DFT results

Crystal, Symmetry, Functional, Elastic constant C44 [GPa], Poisson's ratio (Hill), v_L (polycrystal) [km/s], v_t (polycrystal) [km/s], Elastic-constant Debye temperature T_D [K]
hexagonal ordered Cs0.5Rb0.5LaO2, P-6m2, SevenNet-l3i5 (machine-learned potential), 13.70, 0.312, 4.216, 2.204, 266.7
trigonal Al1 Na1 O8 W2, P-3m1, MACE-MPA-0 (machine-learned potential), 8.63, 0.320, 3.885, 1.999, 268.3